## beta-silicon nitride, $\mathrm{P_{Si}}$-$\mathrm{C_{Si}}$ complex, charge 0, spin 1/2, about C1 symmetry, nucleus: Si with 4 N at 1.72 to 1.76 Å, 2.73 Å from the atom with the most spin
HSE06 results
remark: the isotropic part lacks core polarization
²⁹Si Fermi contact term: -48.5 MHz
²⁹Si dipolar hyperfine coupling T (A∥ = a$_{iso}$ + 2T): -2.55 MHz

## α-quartz SiO2 (P3221), B on Si's site, charge 0, spin 1/2, about C1 symmetry, nucleus: Si with 4 O at 1.61 to 1.62 Å, 4.18 Å from the atom with the most spin
DD-PBE0 on HSE06 geometries results
remark: the isotropic part lacks core polarization
²⁹Si Fermi contact term: 1.03 MHz
²⁹Si dipolar hyperfine coupling T (A∥ = a$_{iso}$ + 2T): -0.18 MHz

## 4H-silicon carbide, $\mathrm{Fe_{Si}}$, 4H polytype, charge +1, spin 3/2, on the hexagonal site of Si, about C3v symmetry, nucleus: Si with 4 C at 1.88 to 1.89 Å, 3.08 Å from the atom with the most spin, mean of 3 alike
HSE06 results
remark: the ground state is unsure; the isotropic part lacks core polarization
²⁹Si Fermi contact term: -2.48 MHz
²⁹Si dipolar hyperfine coupling T (A∥ = a$_{iso}$ + 2T): -0.80 MHz

## diamond cubic Si (Fd-3m), Au on Si's site, charge 0, spin 1/2, about C1 symmetry, nucleus: Si with 3 Si at 2.30 to 2.39 Å and 1 Au at 2.41 Å, 3.82 Å from the atom with the most spin
r2SCAN on HSE06 geometries results
remark: not the lowest state that a search found; the ground state is unsure; rough, as it's sensitive to the k-mesh; the isotropic part lacks core polarization
²⁹Si Fermi contact term: 50.2 MHz
²⁹Si dipolar hyperfine coupling T (A∥ = a$_{iso}$ + 2T): 9.34 MHz

## zinc-blende SiGe (F-43m), vacancy of Ge next to interstitial F, an ordered alloy, charge -2, spin 1/2, about Cs symmetry, nucleus: Si with 4 Ge at 2.39 to 2.41 Å, 2.39 Å from the atom with the most spin, mean of 2 alike
DD-PBE0 on HSE06 geometries results
remark: the isotropic part lacks core polarization
²⁹Si Fermi contact term: -10.1 MHz
²⁹Si dipolar hyperfine coupling T (A∥ = a$_{iso}$ + 2T): -2.33 MHz

## Si2N2O (Cmc21), B on Si's site, charge +1, spin 1, about C1 symmetry, nucleus: Si with 1 O at 1.61 Å and 3 N at 1.69 to 1.80 Å, 4.28 Å from the atom with the most spin
DD-PBE0 on HSE06 geometries results
remark: the isotropic part lacks core polarization
²⁹Si Fermi contact term: 13.1 MHz
²⁹Si dipolar hyperfine coupling T (A∥ = a$_{iso}$ + 2T): -0.11 MHz